crystal; symmetry; case; theory; remark; isotropic ¹³⁹La hyperfine coupling a [MHz]; axial ¹³⁹La hyperfine coupling b (A∥ = a + 2b) [MHz]
hexagonal La2O3; P-3m1, #164; nearest-neighbor Si_La–N_O pair, charge -1, spin 1/2, on the O site with 4 La at a mean 2.39 Å, about C1 symmetry, nucleus: La with 7 O at 2.32 to 2.74 Å, 6.71 Å from the atom with the most spin; DD-PBE0 on HSE06 geometries; "this charge is never the stable one; the cell is far too small for this state; the isotropic part lacks core polarization"; 23.6; -0.39